Calculated properties

Formula, Space group, System, Theory, Result
Eu5Sn3H, I4/mcm, "(101) slab, half a plane of Eu termination above half a plane of SnH, half a plane of Eu, Sn and Eu", r2SCAN, workfunction 2.99 eV
HgCd3Te4, I-42m, Hg vacancy, r²SCAN+rVV10 with HSE06 band edges, charge-state transition level (-/2-) referenced to the VBM 0.43 eV; charge-state transition level (-/2-) under the CBM 0.72 eV
Ba6IrPd, C2/m, -, r²SCAN+rVV10, energy cost of exfoliation per unit area (ΔE_exf) 36.2 meV/Å²; E_exf 258 meV per atom; monolayer density of states at the Fermi level 0.71 per eV per atom; monolayer work function 2.37 eV; monolayer thickness excluding van der Waals radii 4.17 Å
Ca5Ge3O11, P-1, "(100) slab, 2 O termination above Ca (out of CaGe), Ge (out of CaGe) and 2 O", r2SCAN, displacement of surface oxygen atoms away from the middle of the slab -0.12 Å